r2SCAN meta-GGA run on tetragonal Ni6SnSe2 in I4mm finished: number of 3d electrons per nickel atom in filled states = 8.9, centroid of the occupied Ni 3d PDOS (EF = 0) = -1.97 eV, number of 5s electrons per tin atom in filled states = 1.4, centroid of the occupied Sn 5s PDOS (EF = 0) = -9.02 eV, number of 5p electrons per tin atom in filled states = 3.1, centroid of the occupied Sn 5p PDOS (EF = 0) = -4.72 eV
r2SCAN shifted to the HSE06 gap + spin-orbit coupling run on tetragonal SrPbSe2 in P4/mmm finished: refractive index at 589 nm (E ⊥ c) = 3.87, real part of the refractive index for E ∥ c at 589 nm = 4.01